[SevenNet-l3i5 (machine-learned potential)] L10 iron palladium (remark: without LO-TO splitting): highest Γ-point phonon frequency = 134 cm⁻¹